DFT results

* non-crystalline N0.5714Si0.4286, F_N defect, mean over sites: HSE06 (remark: this method failed its lab check in oxides; a learned potential made the glass; the carrier often lies away from the defect) transition level above valence band (+2/+1) 1.60 eV, transition level below conduction band (+2/+1) 2.61 eV, transition level above valence band (+1/0) 0.61 eV, transition level below conduction band (+1/0) 3.60 eV, transition level above valence band (0/-1) 2.90 eV, transition level below conduction band (0/-1) 1.31 eV
* non-crystalline Al0.4O0.6, O_i defect, mean over sites: HSE06 (remark: this method failed its lab check; a learned potential made the glass) transition level above valence band (0/-2) 1.96 eV, transition level below conduction band (0/-2) 3.50 eV
* amorphous La2Hf2O7, electrons trapped by the film itself, mean over sites: HSE06 (remark: this method failed its lab check; a learned potential made the glass) transition level above valence band (0/-1) 4.60 eV, transition level below conduction band (0/-1) 0.73 eV, transition level above valence band (-1/-2) 4.76 eV, transition level below conduction band (-1/-2) 0.57 eV, transition level above valence band (0/-2) 4.68 eV, transition level below conduction band (0/-2) 0.65 eV
* non-crystalline Hf0.1667Si0.1667O0.6667, O_i defect, mean over sites: HSE06 (remark: this method failed its lab check; a learned potential made the glass) transition level above valence band (0/-2) 2.16 eV, transition level below conduction band (0/-2) 3.78 eV
* amorphous InGaZnO4, W on In's site, mean over sites: r2SCAN (remark: the same calculation in HSE06 failed its lab check; a learned potential made the glass; only 2 of 6 sites gave a value) transition level above valence band (+2/+1) 1.89 eV, transition level above valence band (+3/+1) 1.93 eV
* amorphous TiO2, Nb on Ti's site, mean over sites: HSE06 (remark: this method failed its lab check; a learned potential made the glass; the carrier often lies away from the defect) transition level above valence band (+1/0) 3.68 eV, transition level below conduction band (+1/0) 0.56 eV, transition level above valence band (0/-1) 3.49 eV, transition level below conduction band (0/-1) 0.75 eV, transition level above valence band (+1/-1) 3.59 eV, transition level below conduction band (+1/-1) 0.65 eV
* non-crystalline Zr0.3333O0.6667, Al_i defect, mean over sites: r2SCAN (remark: the same calculation in HSE06 failed its lab check; a learned potential made the glass) transition level above valence band (+3/+2) 3.47 eV, transition level above valence band (+2/+1) 3.25 eV, transition level above valence band (+3/+1) 3.36 eV
* non-crystalline La0.4O0.6, Al_i defect, mean over sites: HSE06 (remark: this method failed its lab check; a learned potential made the glass) transition level above valence band (+3/+1) 3.92 eV, transition level below conduction band (+3/+1) 0.80 eV
* non-crystalline Hf0.3333O0.6667, V_O defect, mean over sites: HSE06 (remark: this method failed its lab check; a learned potential made the glass) transition level above valence band (+2/+1) 4.46 eV, transition level below conduction band (+2/+1) 1.15 eV, transition level above valence band (+1/0) 4.19 eV, transition level below conduction band (+1/0) 1.43 eV, transition level above valence band (0/-1) 4.97 eV, transition level below conduction band (0/-1) 0.65 eV
* amorphous Ta2O5, Na on Ta's site, mean over sites: r2SCAN (remark: the same calculation in HSE06 failed its lab check; a learned potential made the glass) transition level above valence band (-2/-3) 1.55 eV, transition level above valence band (-3/-4) 0.98 eV, transition level above valence band (-2/-4) 1.27 eV
* amorphous Y2O3, Be on Y's site, mean over sites: HSE06 (remark: this method failed its lab check; a learned potential made the glass) transition level above valence band (0/-1) 0.92 eV, transition level below conduction band (0/-1) 4.28 eV
* non-crystalline Zr0.1818Al0.1818O0.6364, B_Al defect, mean over sites: r2SCAN (remark: the same calculation in HSE06 failed its lab check; a learned potential made the glass) transition level above valence band (+1/0) 0.30 eV, transition level above valence band (0/-1) 3.81 eV
* amorphous SiO2, In on Si's site, mean over sites: r2SCAN (remark: the same calculation in HSE06 failed its lab check; a learned potential made the glass) transition level above valence band (0/-1) 1.15 eV, transition level above valence band (-1/-2) 6.75 eV
* non-crystalline Sc0.4O0.6, Na_i defect, mean over sites: HSE06 (remark: this method failed its lab check; a learned potential made the glass; the carrier often lies away from the defect) transition level above valence band (+1/0) 4.82 eV, transition level below conduction band (+1/0) 0.66 eV
* amorphous Si4O5N2, Br on O's site, mean over sites: HSE06 (remark: this method failed its lab check in oxides; a learned potential made the glass; HSE06 spreads holes too much in silica) transition level above valence band (0/-1) 2.24 eV, transition level below conduction band (0/-1) 3.22 eV, transition level above valence band (+1/-1) 2.54 eV, transition level below conduction band (+1/-1) 2.92 eV
* amorphous La2Si2O7, interstitial C, mean over sites: HSE06 (remark: this method failed its lab check; a learned potential made the glass) transition level above valence band (-2/-4) 4.35 eV, transition level below conduction band (-2/-4) 1.49 eV, transition level above valence band (+2/-1) 3.54 eV, transition level below conduction band (+2/-1) 2.30 eV, transition level above valence band (-1/-4) 4.18 eV, transition level below conduction band (-1/-4) 1.65 eV